formula; case; method; remark; initial-state contribution to the In 1s binding energy shift from the average over In atoms in the defect-free film [eV]; defect-induced initial-state shift in the In 1s binding energy of the same atom [eV]
amorphous In-Ga-O with In:Ga = 3:1; "In atom (bonded to 5 O; to 6 O without the defect; 2.65 Å from the defect) at an O vacancy (charge 0; the missing O was bonded to 2 In and 2 Ga; nearest metals Ga at 1.8 Å, In at 1.9 Å, Ga at 2.2 Å, In at 2.7 Å and Ga at 3.3 Å)"; r2SCAN; "not checked against measurements; a learned potential made the glass; it may ionize in a larger cell; with the core hole its sign may differ"; 0.06; 0.02